Calculated properties

| crystal | case | method | remark | result |
|---|---|---|---|---|
| pristine Ru(0001) | Hf atom (bonded to H, 6 C and 2 Cl, and to 3 Ru of the surface) of intact adsorbed HfCp2Cl2, surface coverage 0.99 nm⁻² | RPBE ΔSCF on r2SCAN+rVV10 geometries | not checked against measurements; partly dissociated, with a bond stretched by over 18%; less sure for a transition metal in a compound | core-level Hf 4f7/2 binding-energy shift (relative to Hf bonded to 2 Cl and 10 C in gaseous HfCp2Cl2, after adding the adsorbate-free surface's work function) -1.67 eV |
| P_W substitutional defect in amorphous Ru₄₆W₂₈N₂₆ | arithmetic mean over sites | PBEsol on r2SCAN geometries | not checked against measurements; a learned potential made the glass; only 2 sites gave a value; sites were chosen for an easy hop of the host's atom | jump barrier into an adjacent tungsten vacancy 1.57 eV |